Computed values

Calculations on Ca2ZnCdSi2 (C2/m) with PET-MAD-S 1.6 (machine-learned potential) (remark: doubtful: the cell and its end members may not have kept one structure) yield an enthalpy of mixing ΔH_mix from the P63/mmc end members CaZnSi and CaCdSi of 7.083 meV per atom.